First-principles data

Within DFT-PBEsol, a (010) film of PdNiSi2 (about 11 Å thick (on the ordered crystal's own axes), with Sn for the outermost Si) is found to have a mean nearest-neighbour distance of 2.376 Å, a thickness d from the bottommost to the topmost atom of 10.78 Å and a d_NN between a substituted site and the rest of the film of 2.598 Å.
Within DFT-PBEsol, the (11-20) surface of InAlAsSb (R3m) (5.8 Å film) (remark: doubtful: the cell's symmetry or starting geometry may have kept it from a lower structure) is found to have a mean nearest-neighbour distance of 2.658 Å, a film thickness measured between the outermost atomic centers of 4.775 Å and a shortest interatomic distance d_min of 2.474 Å.